Calculated properties

We ran DFT-LDA on 6H-SiC [P63mc] (started as P63mc (form 2)) (remark: doubtful: it includes the strain energy of another functional's geometry) and found that its relative energy E_rel vs. the P63mc (form 1) polymorph is -0.23 meV atom⁻¹.
We ran GGA-PBEsol on zinc-blende ZnS [F-43m] and found that its relative energy E_rel vs. the P63mc (form 1) polymorph is -1.10 meV atom⁻¹.